{"compound": "Cu2SnS3 (dicopper tin trisulfide)", "space_group": "Imm2", "method": "r2SCAN-L", "calculated bandgap energy [eV]": 0.0}
{"compound": "HfNiP", "space_group": "P-6m2", "method": "rSCAN", "near-Fermi-level density of states (DOS, window half-width ≈ 0.2 eV) [states/eV per atom]": 0.526, "mean magnitude of the group velocity on the Fermi surface [10⁵ m/s]": 4.375}
{"compound": "VWRhPd", "space_group": "Pmmm", "method": "mBEEF", "volume [Å^3/atom]": 14}
{"compound": "Ba3OS2", "space_group": "P-3m1", "system": "uniaxial strain ∥ [1-100]: +0.8%", "method": "r2SCAN meta-GGA", "volume [Å^3/atom]": 29}